HSE06 gives trigonal WMo₂O₈ (P3̄m1) (+3% biaxial strain in the (001) plane, other dimensions held) a calculated energy gap of 0.0 eV. WC predicts that orthorhombic ordered Hg₀.₄Zn₀.₆S₀.₄Se₀.₆ (Imm2) has a ΔHf of -0.5 eV/atom. HSE06 gives Ca2ZnAsSb (Cmc21) a calculated energy gap of 1.0 eV. PET-OMat-S (machine-learned potential) predicts that rhombohedral In₅N₃As₂ (R3m) has a compression modulus of 73 GPa. LDA predicts that monoclinic BaSrGeS₄ (P2₁/m) has a calculated minimum direct band gap of 2.505 eV. r2SCAN+D3(BJ) predicts that triclinic C₅₂H₄₆O₄ (P1̄) (at 1 GPa) has a calculated minimum direct band gap of 2.044 eV. EAM (force field) gives cubic Fe₄PtPd (F4̄3m) (+2% uniaxial strain along [001]) a total energy per atom referenced to zero strain of 3.012 meV atom⁻¹ and a stress along the uniaxial loading direction (positive for tension) of 3.927 GPa. HSEsol gives tetragonal ordered Pt₅Al₀.₅Ga₀.₅As (I4/mmm) a mean atomic volume of 15 A^3/atom. GGA-PBEsol gives cubic V₃PdN (Pm3̄m) a lowest zone-center optical phonon frequency (negative if imaginary) of 165.2 cm⁻¹. HSE06+D3 gives rhombohedral ZrTiSnS₆ (R3) a lattice parameter a of 6.198 Å, a c lattice constant of 18.00 Å, a ρ of 3.745 g/cc, a mean nearest-neighbour (NN) spacing of 2.462 Å, a shortest Ti nearest-neighbour distance of 2.435 Å and a longest Ti bond length in the first coordination shell of 2.436 Å. HSE06 predicts that rhombohedral ordered Rb₀.₇₅K₀.₂₅InBiH (R3m) (on the lattice of Rb3KIn4Sb4H4) has a CBM effective mass of 0.05 m_0. LDA gives YAgAl (Imm2) a calculated energy gap of 0.0 eV. PET-OMat-S (machine-learned potential) predicts that trigonal PbSn₂S₃ (P3̄m1) (on the lattice of PbSn2Se3) (remark: without LO-TO splitting) has a highest optical phonon frequency at Γ of 198 cm⁻¹. HSE06 predicts that RbKAuP (P21/m) has a ΔHf of -0.5 eV/atom. SevenNet-0 (machine-learned potential) predicts that hexagonal Cr₄NiGaC₂ (P6̄m2) has a ΔHf of -0.1 eV/atom. r²SCAN predicts that orthorhombic FeNbGe₂ (Pmmn) (spins up-down-up-down) has a magnetic moment of 0.0 μ_B/atom. LDA predicts that monoclinic Sr₄PbSnS₆ (C2/m) (remark: doubtful) has a CBM effective mass of 0.21 m_0. AM05 gives orthorhombic Tl₂Al₃P₃S₃ (Pmm2) a hole conductivity effective mass (directional harmonic mean) of 0.856 m_0. r2SCAN+rVV10 predicts that monoclinic PdS₂O₅ (C2/c) (+1.2% biaxial strain in the (010) plane) has a total energy per atom referenced to zero strain of 0.088 meV atom⁻¹ and a mean in-plane stress (negative in compression) of 0.268 GPa. r2SCAN+D3(BJ) predicts that triclinic C₄H₆N₄O₃S₂ (P1̄) has a CBM effective mass of 2.94 m_0. GGA-PBEsol predicts that trigonal ordered Cs₀.₅K₀.₅ZnBi (P3̄m1) has a compression modulus of 23 GPa. HSE06 predicts that trigonal CsKTeF₆ (P312) (+3.6% shear strain between [0001] and [11-20]) has a mean nearest-neighbour (NN) spacing of 2.244 Å, a shortest K nearest-neighbour distance of 2.664 Å and a longest K bond length in the first coordination shell of 2.680 Å. WC gives NiAgBi4 (P4/mmm) (on the lattice of NiAgIn4) a density of states within about 0.2 eV of the Fermi energy of 0.322 states/eV per atom. OFR2 gives rhombohedral CaFeSb₂O₆ (R3) (on the lattice of CaFeBi2O6) an onset energy of strong light absorption (abs. coeff. 10/μm) of 2.055 eV, a reflectance R at λ = 589 nm of 28.40 %, a 589 nm refractive index of 3.155, a k (589 nm) of 0.602, a 193 nm refractive index of 1.840 and a k (193 nm) of 1.460.